ZrSe2 (zirconium selenide), isolated sheet by DFT-LDA → mean in-plane Young's modulus of the sheet 66.17 N/m
trigonal W4S3Se5 [#156], -1% equibiaxial strain in (0001) by r2SCAN+D3(BJ) (remark: doubtful) → mean electron mass 0.42 m_e
orthorhombic TiSi2O6 [#21], -1.6% [010] uniaxial strain by rigid-ion Morse (force field) → energy relative to the unstrained cell 1.105 meV/atom, uniaxial stress, positive in tension -1.395 GPa
hexagonal TaP (tantalum phosphide) [#187] by RPBE → energy of formation -0.91 eV/atom